Relaxed structures from a DFT study of interstitial H in amorphous In-W-Zn oxide (In:W:Zn = 3:1:2)

They can include metastable forms and reference structures, such as a clean host or a free molecule. Learned potentials proposed many of the starting structures, and made any amorphous part.

A periodic cell (HIn30O95W10Zn20, charge +1), relaxed in r2SCAN:
156
Lattice="12.8307 0 0 0 12.8307 0 0 0 12.8307" pbc="T T T"
O 10.994 2.724 0.004
W 7.55 9.385 0.02
O 12.214 0.262 0.148
O 2.289 5.173 0.122
In 10.813 11.191 0.226
O 0.815 2.774 0.251
O 4.466 2.809 0.402
In 8.936 3.289 0.394
O 6.973 11.04 0.498
O 9.258 9.477 0.575
In 7.048 6.321 0.654
O 3.428 8.668 0.714
O 11.592 8.466 0.934
W 12.202 1.789 1.121
In 4.117 4.812 1.12
W 0.763 4.768 1.214
O 1.077 10.856 1.164
In 2.706 1.778 1.355
O 7.774 1.812 1.449
O 6.706 8.467 1.418
O 8.995 6.886 1.496
In 0.871 8.76 1.537
Zn 5.823 1.922 1.617
O 6.244 4.809 2.031
In 8.767 12.78 1.983
W 10.248 7.94 2.119
O 0.892 1.054 2.238
O 2.352 3.742 2.192
O 10.521 11.624 2.156
O 12.475 3.712 2.296
O 0.863 6.214 2.262
O 9.445 3.925 2.373
Zn 4.149 8.193 2.45
O 11.073 1.524 2.467
O 4.221 1.152 2.619
O 4.098 6.242 2.71
In 0.637 11.885 2.969
Zn 6.877 9.771 3.102
O 7.484 11.561 3.068
O 11.108 6.789 3.205
O 2.2 8.456 3.155
Zn 10.931 4.652 3.31
O 9.524 9.06 3.273
O 12.527 9.784 3.27
O 6.169 2.278 3.626
In 8.283 2.729 3.629
O 4.971 9.466 3.583
W 6.051 5.291 3.824
Zn 10.825 10.699 3.845
Zn 1.66 3.091 3.895
O 9.032 0.757 4.001
In 2.327 6.553 4.011
O 6.392 7.004 4.125
Zn 3.98 10.977 4.249
O 2.133 11.22 4.27
O 7.521 4.585 4.477
O 12.123 12.392 4.497
W 4.754 1.386 4.553
In 11.141 1.449 4.66
O 5.098 12.487 4.745
O 4.78 4.528 4.799
In 1.104 9.44 4.786
O 2.97 1.778 4.92
O 0.152 2.547 4.991
O 2.019 4.751 4.955
In 8.062 11.891 5.021
O 7.197 9.703 5.123
O 11.457 5.103 5.168
Zn 11.598 7.084 5.179
O 9.623 2.939 5.327
O 0.732 7.413 5.45
In 5.479 8.418 5.453
O 9.891 10.861 5.539
O 3.739 7.192 5.673
O 5.477 1.923 6.107
In 0.359 4.612 6.24
Zn 1.416 1.675 6.261
In 8.814 9.111 6.254
O 4.327 10.117 6.258
O 10.522 8.027 6.421
Zn 10.175 4.463 6.546
In 3.622 5.256 6.498
O 0.244 10.068 6.538
In 12.087 11.892 6.572
O 10.894 0.825 6.75
O 8.057 12.774 6.878
In 8.908 1.811 6.98
O 8.539 5.408 7.031
O 6.829 7.684 7.027
Zn 1.424 7.544 7.344
O 0.686 0.4 7.52
O 3.56 3.47 7.536
Zn 11.642 9.164 7.522
O 0.691 3.08 7.599
O 5.748 5.201 7.567
O 1.781 5.662 7.588
O 11.568 5.519 7.829
In 5.525 3.04 7.901
W 7.292 6.169 7.992
W 3.801 10.18 7.969
O 10.189 3.121 8.097
O 2.54 8.95 8.136
O 8.257 10.03 8.053
O 7.482 2.564 8.339
O 11.146 10.892 8.322
In 11.931 1.888 8.449
O 3.281 11.817 8.359
In 9.214 11.837 8.4
O 12.626 7.856 8.655
Zn 1.984 0.269 8.948
In 2.074 3.848 9.015
O 5.198 9.759 8.992
O 8.442 7.345 9.059
H 4.955 7.449 9.287
W 11.846 6.353 9.382
Zn 8.983 3.686 9.514
O 5.824 7.097 9.531
In 7.162 8.991 9.454
O 10.88 0.423 9.603
O 7.479 5.112 9.659
O 8.193 0.08 9.868
O 2.654 1.913 9.871
Zn 11.982 11.661 9.922
O 5.405 3.119 10.096
O 0.453 5.634 10.146
Zn 7.09 1.86 10.2
O 12.782 2.833 10.216
O 10.511 5.044 10.226
O 3.231 5.098 10.254
O 0.808 12.565 10.413
In 5.344 5.183 10.543
O 10.908 7.482 10.623
O 3.443 7.891 10.687
In 8.973 6.366 10.911
Zn 9.75 0.948 11.016
O 7.861 10.138 11.043
Zn 1.106 1.677 11.213
O 8.729 2.586 11.164
In 4.193 1.8 11.313
In 2.046 6.449 11.334
O 5.947 0.764 11.441
Zn 11.733 3.915 11.376
O 3.018 10.674 11.429
O 12.013 10.514 11.563
In 7.355 12.149 11.581
Zn 12.1 8.553 11.729
O 7.665 7.721 11.867
W 3.826 9.156 11.886
O 5.567 9.369 11.851
In 1.338 11.744 12.204
O 1.058 8.061 12.297
O 2.57 0.723 12.391
O 8.304 5.074 12.423
O 5.243 5.874 12.5
O 9.258 12.599 12.601
O 12.423 5.2 12.774

A periodic cell (HIn30O95W10Zn20, charge +1), relaxed in HSE06:
156
Lattice="12.8307 0 0 0 12.8307 0 0 0 12.8307" pbc="T T T"
O 11.014 2.722 0.003
W 7.547 9.37 0.008
O 2.308 5.197 0.145
O 12.22 0.273 0.169
In 10.789 11.227 0.222
O 0.833 2.759 0.251
O 4.487 2.8 0.4
In 8.955 3.277 0.395
O 6.988 11.034 0.443
In 7.063 6.297 0.641
O 9.243 9.463 0.564
O 3.439 8.683 0.707
O 11.574 8.45 0.957
W 12.214 1.794 1.125
In 4.13 4.809 1.115
W 0.791 4.744 1.224
O 1.105 10.886 1.168
In 2.729 1.776 1.36
O 7.768 1.819 1.439
O 6.706 8.486 1.404
O 8.96 6.892 1.535
In 0.845 8.81 1.525
Zn 5.827 1.943 1.657
O 6.227 4.815 2.034
In 8.71 12.778 1.96
W 10.23 7.931 2.126
O 10.449 11.633 2.136
O 0.921 1.049 2.228
O 2.366 3.726 2.181
O 12.49 3.687 2.285
O 0.861 6.143 2.303
O 9.459 3.889 2.379
O 11.123 1.514 2.478
Zn 4.106 8.181 2.456
O 4.229 1.178 2.64
O 4.09 6.226 2.719
In 0.665 11.91 2.985
O 2.148 8.432 3.131
Zn 6.823 9.79 3.092
O 7.426 11.587 3.062
O 11.088 6.784 3.205
O 12.533 9.841 3.246
Zn 10.946 4.648 3.3
O 9.547 9.057 3.275
In 8.291 2.726 3.64
O 4.934 9.446 3.595
O 6.189 2.247 3.671
W 6.036 5.293 3.823
Zn 10.83 10.749 3.833
Zn 1.649 3.091 3.891
O 9.037 0.76 3.966
In 2.318 6.553 4.02
O 6.383 6.993 4.129
Zn 3.974 10.969 4.274
O 2.125 11.195 4.276
O 7.507 4.586 4.446
O 12.13 12.401 4.508
W 4.748 1.39 4.574
In 11.136 1.444 4.671
O 4.786 4.529 4.808
In 1.067 9.442 4.769
O 5.063 12.499 4.764
O 2.97 1.788 4.915
O 0.14 2.54 4.99
O 2.005 4.754 4.955
In 8.061 11.912 4.985
O 7.171 9.676 5.098
O 11.456 5.096 5.182
Zn 11.588 7.074 5.187
O 9.607 2.914 5.345
O 0.724 7.436 5.445
In 5.468 8.394 5.449
O 9.843 10.87 5.505
O 3.737 7.164 5.663
O 5.428 1.915 6.136
In 0.356 4.614 6.241
In 8.805 9.109 6.175
Zn 1.422 1.693 6.26
O 4.34 10.094 6.277
O 10.509 8.06 6.393
Zn 10.156 4.463 6.548
In 3.596 5.243 6.497
O 0.215 10.092 6.513
In 12.147 11.941 6.595
O 10.914 0.835 6.768
O 8.065 12.783 6.839
In 8.922 1.806 7.01
O 8.511 5.414 7.033
O 6.786 7.653 7.044
Zn 1.396 7.542 7.352
O 0.731 0.414 7.533
Zn 11.61 9.21 7.506
O 0.691 3.091 7.587
O 3.551 3.492 7.571
O 5.747 5.176 7.58
O 1.759 5.661 7.576
O 11.546 5.536 7.848
In 5.509 3.037 7.92
W 7.269 6.153 7.999
O 8.252 9.989 7.993
W 3.813 10.156 7.976
O 10.188 3.123 8.108
O 2.543 8.95 8.131
O 7.464 2.539 8.329
O 11.14 10.96 8.318
In 9.189 11.781 8.315
O 3.306 11.785 8.366
In 11.955 1.936 8.461
O 12.58 7.883 8.635
Zn 2.02 0.253 8.969
In 2.052 3.832 9.043
O 5.201 9.72 8.992
O 8.417 7.332 9.065
H 4.952 7.432 9.291
W 11.823 6.388 9.379
In 7.173 8.979 9.412
Zn 8.992 3.693 9.533
O 5.806 7.058 9.537
O 11.029 0.539 9.696
O 7.484 5.105 9.658
O 8.302 0.036 9.828
O 2.693 1.897 9.884
Zn 11.983 11.701 9.96
O 5.403 3.129 10.106
O 0.433 5.722 10.149
Zn 7.109 1.844 10.17
O 0.073 2.93 10.195
O 10.524 5.054 10.244
O 3.189 5.103 10.272
In 5.298 5.177 10.54
O 0.856 12.552 10.452
O 10.881 7.494 10.611
O 3.422 7.888 10.715
In 8.962 6.354 10.904
Zn 9.772 0.959 11.012
O 7.845 10.102 11.012
Zn 1.133 1.678 11.206
O 8.716 2.575 11.166
O 5.95 0.683 11.287
In 4.232 1.781 11.314
Zn 11.782 3.932 11.377
In 2.02 6.459 11.363
O 3.058 10.674 11.442
In 7.39 12.117 11.513
O 11.947 10.518 11.567
Zn 12.067 8.569 11.743
O 7.678 7.701 11.885
W 3.843 9.151 11.891
O 5.575 9.333 11.853
In 1.417 11.772 12.232
O 1.028 8.068 12.322
O 2.627 0.724 12.41
O 8.354 5.073 12.444
O 5.268 5.84 12.499
O 9.235 12.607 12.587
O 12.468 5.196 12.79

A periodic cell (In30O95W10Zn20), relaxed in r2SCAN:
155
Lattice="12.8307 0 0 0 12.8307 0 0 0 12.8307" pbc="T T T"
O 12.237 0.252 0.15
O 2.307 5.187 0.145
In 10.825 11.196 0.234
O 0.843 2.759 0.258
O 4.488 2.802 0.409
In 8.968 3.294 0.4
O 6.969 11.058 0.437
In 7.064 6.326 0.612
O 9.264 9.495 0.58
O 3.462 8.687 0.688
O 11.581 8.458 0.944
W 12.224 1.78 1.117
In 4.155 4.821 1.071
W 0.789 4.758 1.237
O 1.094 10.855 1.175
In 2.724 1.774 1.355
O 6.702 8.495 1.379
O 7.785 1.826 1.455
O 8.955 6.911 1.55
In 0.859 8.76 1.546
Zn 5.84 1.936 1.643
O 6.247 4.797 1.999
In 8.78 12.789 1.969
W 10.238 7.945 2.137
O 0.91 1.038 2.24
O 2.365 3.734 2.197
O 10.532 11.621 2.168
O 12.486 3.699 2.299
O 0.861 6.198 2.291
O 9.473 3.903 2.388
Zn 4.139 8.185 2.43
O 11.089 1.512 2.458
O 4.237 1.156 2.625
O 4.098 6.237 2.678
O 7.468 11.579 3.025
In 0.63 11.878 2.984
Zn 6.84 9.794 3.053
O 11.101 6.787 3.214
O 2.193 8.447 3.154
Zn 10.948 4.644 3.32
O 9.541 9.076 3.291
O 12.524 9.785 3.275
In 8.293 2.725 3.649
O 4.948 9.47 3.559
O 6.183 2.268 3.651
W 6.059 5.3 3.789
Zn 1.66 3.09 3.899
Zn 10.816 10.702 3.879
O 9.043 0.742 3.994
In 2.35 6.544 4.017
O 6.388 7.024 4.038
Zn 3.968 10.96 4.281
O 2.119 11.206 4.299
O 7.539 4.612 4.441
O 12.106 12.375 4.512
W 4.754 1.379 4.566
In 11.136 1.441 4.665
O 4.795 4.554 4.785
In 1.085 9.427 4.802
O 5.087 12.477 4.758
O 2.968 1.77 4.916
O 0.149 2.526 4.974
O 2.03 4.744 4.961
In 8.051 11.86 4.992
O 7.183 9.726 5.065
O 11.458 5.09 5.173
Zn 11.589 7.073 5.192
O 9.613 2.913 5.353
In 5.492 8.405 5.419
O 0.728 7.405 5.462
O 3.757 7.179 5.644
O 9.855 10.828 5.574
O 5.454 1.921 6.124
In 0.373 4.646 6.249
Zn 1.414 1.675 6.254
In 8.737 9.037 6.25
O 4.357 10.072 6.262
O 10.497 8.026 6.401
In 3.652 5.268 6.528
O 0.19 10.068 6.54
Zn 10.171 4.449 6.564
In 12.074 11.903 6.603
O 10.901 0.825 6.765
O 6.95 7.614 6.84
O 8.03 12.75 6.849
In 8.922 1.77 7.023
O 8.55 5.324 7.106
Zn 1.401 7.551 7.379
O 0.695 0.402 7.524
Zn 11.574 9.18 7.52
O 0.702 3.085 7.569
O 3.551 3.474 7.551
O 5.762 5.162 7.552
O 1.791 5.675 7.591
O 11.589 5.515 7.82
In 5.521 3.041 7.928
W 7.286 6.19 7.998
O 8.106 9.941 8.04
W 3.801 10.167 7.968
O 10.21 3.094 8.12
O 2.511 8.964 8.14
O 7.468 2.505 8.346
In 9.096 11.701 8.348
O 3.275 11.819 8.277
O 11.085 10.918 8.356
In 11.974 1.917 8.458
O 12.587 7.885 8.636
Zn 2.012 0.254 8.94
In 2.054 3.833 9.038
O 8.539 7.338 8.988
O 5.163 9.826 9.045
W 11.832 6.369 9.376
O 5.968 7.056 9.351
Zn 9.002 3.692 9.505
In 7.072 8.874 9.518
O 11.074 0.543 9.74
O 7.571 5.062 9.668
O 8.322 0.073 9.839
O 2.705 1.883 9.851
Zn 11.98 11.684 9.95
O 5.415 3.211 10.115
O 0.456 5.698 10.135
Zn 7.102 1.941 10.225
O 0.11 2.925 10.202
O 10.568 5.032 10.234
O 3.194 5.08 10.285
In 5.307 5.354 10.417
O 0.865 12.532 10.421
O 10.903 7.487 10.629
O 3.445 7.858 10.699
In 8.966 6.339 10.855
Zn 9.797 0.973 11.019
O 7.882 10.133 11.005
Zn 1.15 1.649 11.196
O 8.742 2.585 11.183
In 4.233 1.85 11.297
O 5.974 0.762 11.35
Zn 11.801 3.918 11.372
In 2.031 6.452 11.354
O 3.05 10.659 11.402
In 7.399 12.158 11.518
O 12.013 10.508 11.568
Zn 12.086 8.548 11.739
O 7.705 7.728 11.845
O 5.611 9.326 11.796
W 3.864 9.14 11.853
In 1.392 11.732 12.214
O 1.042 8.059 12.321
O 2.611 0.721 12.391
O 8.395 5.104 12.457
O 5.266 5.897 12.455
O 9.271 12.607 12.603
O 11.03 2.721 12.818
O 12.466 5.193 12.78
W 7.566 9.402 12.819

A periodic cell (In30O95W10Zn20), relaxed in HSE06:
155
Lattice="12.8307 0 0 0 12.8307 0 0 0 12.8307" pbc="T T T"
O 11.041 2.726 0.005
O 12.237 0.265 0.173
O 2.319 5.208 0.165
In 10.792 11.232 0.227
O 0.852 2.748 0.26
O 4.497 2.807 0.406
In 8.979 3.29 0.405
O 6.983 11.055 0.39
In 7.073 6.313 0.591
O 9.253 9.487 0.551
O 3.459 8.702 0.692
O 11.57 8.44 0.965
W 12.23 1.786 1.126
In 4.162 4.827 1.064
W 0.809 4.737 1.247
O 1.122 10.887 1.176
In 2.739 1.779 1.359
O 7.779 1.833 1.445
O 6.712 8.508 1.364
O 8.938 6.91 1.549
In 0.84 8.811 1.532
Zn 5.84 1.952 1.666
O 6.231 4.814 1.996
In 8.722 12.783 1.951
W 10.225 7.929 2.133
O 10.462 11.629 2.148
O 0.936 1.035 2.233
O 2.369 3.722 2.188
O 12.496 3.679 2.292
O 0.859 6.135 2.327
O 9.48 3.871 2.396
Zn 4.1 8.177 2.441
O 11.136 1.502 2.477
O 4.239 1.182 2.64
O 4.089 6.224 2.687
Zn 6.806 9.797 3.05
O 7.42 11.593 3.027
In 0.658 11.902 2.998
O 2.144 8.423 3.133
O 11.075 6.779 3.215
O 12.532 9.837 3.248
Zn 10.96 4.638 3.313
O 9.551 9.069 3.27
O 4.924 9.447 3.575
O 6.197 2.239 3.682
In 8.297 2.715 3.656
W 6.045 5.302 3.784
Zn 1.648 3.09 3.9
Zn 10.816 10.735 3.86
O 9.043 0.738 3.964
In 2.338 6.543 4.023
O 6.383 7.01 4.047
Zn 3.968 10.949 4.302
O 2.116 11.18 4.297
O 7.521 4.605 4.408
O 12.114 12.379 4.52
W 4.748 1.385 4.58
In 11.128 1.428 4.676
O 4.799 4.553 4.784
In 1.053 9.428 4.782
O 5.051 12.492 4.772
O 2.969 1.78 4.912
O 0.137 2.514 4.979
O 2.018 4.748 4.963
In 8.058 11.861 4.967
O 7.17 9.703 5.051
O 11.466 5.078 5.186
Zn 11.578 7.061 5.201
O 9.596 2.881 5.366
In 5.492 8.385 5.423
O 0.722 7.426 5.456
O 9.82 10.817 5.543
O 3.76 7.157 5.635
O 5.416 1.919 6.14
In 8.723 9.025 6.214
Zn 1.413 1.682 6.253
In 0.374 4.642 6.256
O 4.375 10.05 6.284
O 10.486 8.05 6.381
In 3.637 5.259 6.518
O 0.175 10.086 6.514
Zn 10.16 4.436 6.556
In 12.12 11.934 6.619
O 10.918 0.825 6.779
O 8.048 12.747 6.818
O 6.934 7.597 6.86
In 8.928 1.757 7.046
O 8.54 5.334 7.082
Zn 1.387 7.55 7.38
O 0.725 0.41 7.539
Zn 11.559 9.211 7.502
O 0.709 3.092 7.569
O 3.562 3.503 7.579
O 5.774 5.153 7.553
O 1.781 5.674 7.577
O 11.575 5.522 7.841
In 5.525 3.049 7.934
W 7.29 6.168 8
O 8.108 9.912 8.008
W 3.812 10.15 7.977
O 10.215 3.083 8.117
O 2.518 8.966 8.136
O 7.452 2.475 8.341
O 11.091 10.965 8.345
In 9.087 11.66 8.289
O 3.297 11.796 8.286
In 11.991 1.941 8.463
O 12.556 7.897 8.62
Zn 2.039 0.241 8.96
O 8.531 7.325 8.988
O 5.164 9.797 9.05
In 2.057 3.83 9.05
W 11.82 6.392 9.375
O 5.976 7.028 9.363
Zn 9.048 3.697 9.524
In 7.08 8.851 9.485
O 7.604 5.051 9.642
O 8.404 0.022 9.81
O 11.189 0.624 9.823
O 2.729 1.88 9.866
Zn 11.982 11.709 9.977
O 5.409 3.24 10.122
O 0.442 5.76 10.14
Zn 7.103 1.986 10.234
O 0.168 2.976 10.193
O 10.58 5.04 10.252
O 3.159 5.1 10.294
In 5.258 5.368 10.415
O 0.904 12.516 10.455
O 10.889 7.489 10.618
O 3.418 7.863 10.731
In 8.959 6.33 10.849
Zn 9.8 0.967 11.005
O 7.842 10.108 10.977
Zn 1.156 1.652 11.187
O 8.748 2.581 11.184
O 5.982 0.735 11.263
In 4.258 1.848 11.299
Zn 11.832 3.928 11.38
In 2.003 6.463 11.383
O 3.089 10.668 11.425
In 7.411 12.14 11.458
O 11.938 10.512 11.57
Zn 12.055 8.567 11.75
O 7.715 7.716 11.849
O 5.606 9.291 11.819
W 3.869 9.138 11.867
In 1.468 11.768 12.243
O 1.015 8.07 12.341
O 2.655 0.734 12.405
O 8.412 5.095 12.458
O 5.28 5.879 12.451
O 9.24 12.615 12.591
O 12.501 5.189 12.796
W 7.562 9.394 12.803

A periodic cell (HIn30O95W10Zn20, charge +1), relaxed in r2SCAN:
156
Lattice="12.8307 0 0 0 12.8307 0 0 0 12.8307" pbc="T T T"
O 11.024 2.675 0.008
O 2.319 5.182 0.141
O 12.239 0.261 0.213
O 0.866 2.731 0.275
O 7.135 11.237 0.271
In 10.878 11.159 0.297
O 4.524 2.765 0.41
In 8.949 3.388 0.467
In 7.033 6.44 0.582
O 9.262 9.529 0.559
O 3.444 8.804 0.678
O 11.555 8.487 0.941
In 4.186 4.803 1.046
W 12.273 1.768 1.228
W 0.826 4.725 1.232
O 1.017 10.865 1.173
O 6.69 8.613 1.294
In 2.767 1.75 1.369
O 7.791 1.839 1.44
In 0.825 8.771 1.532
O 8.897 6.97 1.584
Zn 5.86 1.925 1.675
In 8.698 12.748 1.893
O 6.258 4.805 1.965
W 10.22 7.965 2.148
O 2.373 3.695 2.208
O 10.468 11.624 2.198
O 0.94 1.016 2.284
O 12.504 3.646 2.303
O 0.853 6.122 2.33
O 9.494 3.882 2.436
Zn 4.065 8.168 2.394
O 11.134 1.495 2.549
O 4.262 1.126 2.648
O 4.068 6.226 2.639
O 7.325 11.572 2.914
Zn 6.737 9.766 2.972
In 0.615 11.847 3.022
O 2.139 8.389 3.123
O 11.09 6.772 3.18
Zn 10.986 4.618 3.328
O 9.566 9.083 3.342
O 12.492 9.796 3.299
O 4.86 9.447 3.537
O 6.186 2.284 3.67
In 8.309 2.681 3.681
W 6.093 5.283 3.763
O 9.002 0.682 3.931
Zn 1.586 3.044 3.902
Zn 10.77 10.743 3.945
In 2.352 6.476 4.003
O 6.388 7.017 3.963
Zn 3.97 10.976 4.302
O 2.111 11.179 4.308
O 7.574 4.61 4.424
W 4.766 1.378 4.587
O 12.084 12.311 4.583
In 11.075 1.35 4.769
O 4.816 4.579 4.778
In 1.098 9.365 4.769
O 5.131 12.471 4.787
O 2.982 1.76 4.928
In 7.831 11.874 4.88
O 0.115 2.437 5.019
O 2.01 4.683 4.974
O 7.106 9.678 4.965
O 11.436 5.059 5.182
Zn 11.587 7.046 5.154
O 9.581 2.803 5.425
In 5.436 8.36 5.366
O 0.723 7.343 5.454
O 3.719 7.14 5.635
O 9.659 10.845 5.592
O 5.453 1.944 6.137
In 8.672 8.914 6.078
Zn 1.494 1.796 6.324
In 0.36 4.699 6.279
O 10.515 8.074 6.308
O 4.345 10.042 6.251
In 3.65 5.219 6.529
O 0.304 10.016 6.546
Zn 10.157 4.382 6.564
O 6.941 7.502 6.738
In 12.352 11.919 6.666
O 7.86 12.783 6.707
O 10.833 0.639 6.901
In 8.827 1.721 7.133
O 8.511 5.218 7.112
Zn 1.443 7.554 7.36
Zn 11.609 9.171 7.462
O 0.761 0.495 7.594
O 0.651 3.134 7.605
O 3.502 3.409 7.554
O 5.709 5.127 7.638
O 1.806 5.674 7.6
In 9.262 11.555 7.73
O 11.542 5.51 7.83
O 8.139 9.851 7.883
In 5.475 3.002 7.987
W 7.28 6.154 7.983
W 3.819 10.147 7.967
O 10.201 3.036 8.137
O 2.569 8.911 8.182
O 11.23 10.928 8.31
O 3.247 11.789 8.265
O 7.408 2.474 8.449
In 11.97 1.906 8.51
O 12.592 7.873 8.599
O 8.557 7.29 8.918
Zn 2.072 0.248 9.019
O 5.209 9.845 9.019
In 2.037 3.838 9.068
O 6.009 7.089 9.32
W 11.818 6.391 9.367
In 7.142 8.901 9.437
O 8.727 12.731 9.441
Zn 9.085 3.728 9.54
H 9.668 0.24 9.654
O 7.58 5.044 9.694
O 2.741 1.886 9.903
O 11.067 0.644 9.958
Zn 11.932 11.711 9.978
O 0.431 5.719 10.15
O 0.129 2.932 10.235
O 5.36 3.281 10.191
O 10.563 5.039 10.268
O 3.166 5.133 10.261
Zn 7.085 2.311 10.411
In 5.263 5.439 10.394
O 0.833 12.582 10.441
O 10.883 7.512 10.6
In 8.941 6.365 10.846
O 3.514 7.854 10.754
O 7.917 10.195 10.902
O 6.127 0.762 11.159
Zn 1.186 1.671 11.246
O 8.808 2.6 11.243
In 7.689 12.281 11.237
In 4.297 1.762 11.317
O 2.991 10.665 11.321
Zn 11.837 3.962 11.391
In 2.03 6.485 11.356
Zn 10.263 1.289 11.542
O 12.028 10.521 11.576
Zn 12.067 8.557 11.724
O 7.707 7.813 11.784
W 3.88 9.209 11.841
O 5.615 9.477 11.8
In 1.368 11.723 12.207
O 1.011 8.049 12.326
O 2.659 0.677 12.417
O 5.251 5.941 12.445
O 8.374 5.171 12.483
O 9.387 12.642 12.546
W 7.577 9.53 12.74
O 12.466 5.176 12.812

A periodic cell (HIn30O95W10Zn20, charge +1), relaxed in HSE06:
156
Lattice="12.8307 0 0 0 12.8307 0 0 0 12.8307" pbc="T T T"
O 11.024 2.678 0.012
O 12.219 0.276 0.213
O 2.33 5.204 0.171
O 0.864 2.73 0.272
O 7.117 11.215 0.26
In 10.826 11.19 0.274
O 4.524 2.78 0.406
In 8.955 3.392 0.467
O 9.255 9.534 0.507
In 7.044 6.431 0.563
O 3.445 8.808 0.691
In 4.19 4.815 1.05
O 11.55 8.466 0.958
W 12.273 1.769 1.223
O 1.064 10.899 1.172
W 0.84 4.706 1.251
O 6.709 8.614 1.29
In 2.775 1.753 1.361
O 7.787 1.846 1.431
In 0.818 8.826 1.52
O 8.898 6.97 1.57
Zn 5.855 1.935 1.686
In 8.666 12.757 1.892
O 6.245 4.829 1.968
W 10.22 7.946 2.143
O 2.372 3.68 2.198
O 10.419 11.632 2.169
O 0.949 1.01 2.255
O 12.497 3.634 2.287
O 9.493 3.862 2.437
O 0.852 6.066 2.369
Zn 4.044 8.166 2.416
O 11.164 1.487 2.549
O 4.252 1.155 2.654
O 4.068 6.217 2.661
O 7.32 11.582 2.934
Zn 6.732 9.768 2.986
In 0.643 11.868 3.025
O 2.103 8.376 3.107
O 11.069 6.767 3.191
Zn 10.988 4.616 3.324
O 9.582 9.086 3.301
O 12.508 9.84 3.266
O 4.863 9.424 3.565
O 6.199 2.236 3.691
In 8.307 2.675 3.679
W 6.072 5.287 3.762
O 9.013 0.689 3.916
Zn 1.612 3.047 3.913
Zn 10.776 10.765 3.914
In 2.344 6.489 4.017
O 6.388 7.001 4.003
Zn 3.97 10.954 4.316
O 2.111 11.158 4.298
O 7.543 4.591 4.396
W 4.756 1.377 4.594
O 12.096 12.329 4.571
In 11.079 1.355 4.763
O 4.812 4.56 4.766
In 1.07 9.375 4.752
O 5.086 12.481 4.791
O 2.974 1.76 4.923
In 7.887 11.862 4.876
O 0.113 2.443 5.011
O 2.007 4.696 4.974
O 7.124 9.662 4.973
O 11.456 5.05 5.193
Zn 11.585 7.034 5.175
O 9.574 2.794 5.419
O 0.726 7.373 5.448
In 5.456 8.35 5.392
O 3.735 7.125 5.631
O 9.674 10.837 5.587
O 5.413 1.934 6.145
In 8.666 8.909 6.107
Zn 1.462 1.754 6.306
In 0.367 4.663 6.278
O 10.505 8.084 6.304
O 4.363 10.028 6.276
In 3.643 5.215 6.51
O 0.273 10.039 6.513
Zn 10.151 4.382 6.551
In 12.33 11.928 6.657
O 7.905 12.781 6.691
O 6.934 7.525 6.803
O 10.854 0.664 6.884
In 8.841 1.723 7.127
O 8.522 5.275 7.058
Zn 1.434 7.538 7.36
Zn 11.606 9.185 7.455
O 0.761 0.47 7.599
O 0.665 3.112 7.602
O 3.533 3.453 7.583
O 5.746 5.126 7.595
O 1.795 5.658 7.581
In 9.254 11.549 7.745
O 11.539 5.514 7.852
O 8.136 9.86 7.889
In 5.494 3.02 7.976
W 7.295 6.124 7.994
W 3.825 10.131 7.977
O 10.213 3.031 8.122
O 2.565 8.916 8.169
O 11.22 10.949 8.304
O 3.271 11.767 8.29
O 7.398 2.444 8.421
In 11.977 1.905 8.51
O 12.581 7.877 8.593
O 8.548 7.306 8.936
Zn 2.08 0.235 9.024
O 5.198 9.798 9.026
In 2.043 3.83 9.061
W 11.818 6.404 9.368
O 6.018 7.035 9.353
In 7.139 8.877 9.415
O 8.729 12.709 9.458
Zn 9.165 3.725 9.565
O 7.662 5.026 9.628
H 9.655 0.229 9.663
O 2.76 1.886 9.905
O 11.069 0.658 9.952
Zn 11.931 11.721 9.989
O 0.143 2.942 10.22
O 5.372 3.323 10.184
O 0.424 5.755 10.153
O 3.115 5.129 10.286
O 10.585 5.055 10.292
Zn 7.1 2.325 10.383
In 5.185 5.457 10.408
O 0.846 12.578 10.463
O 10.883 7.516 10.589
In 8.941 6.367 10.835
O 3.487 7.836 10.791
O 7.855 10.186 10.889
O 6.129 0.78 11.134
Zn 1.199 1.68 11.237
O 8.813 2.612 11.242
In 7.656 12.266 11.23
In 4.318 1.792 11.309
O 3.001 10.652 11.343
Zn 11.87 3.971 11.403
In 1.992 6.484 11.393
Zn 10.252 1.288 11.542
O 11.981 10.531 11.587
Zn 12.048 8.576 11.733
O 7.711 7.805 11.788
O 5.595 9.441 11.823
W 3.87 9.193 11.859
In 1.416 11.754 12.221
O 0.997 8.066 12.343
O 2.687 0.694 12.415
O 8.381 5.168 12.471
O 5.259 5.929 12.451
O 9.344 12.652 12.533
W 7.568 9.518 12.729
O 12.507 5.181 12.826
